{"formula": "GaAl5Sb6", "sg": "Pm", "case": "+1.12% shear strain between [010] and [100]", "xc": "PET-OMAD-S (machine-learned potential)", "strain energy [meV/atom]": 0.340, "τ [GPa]": 0.342}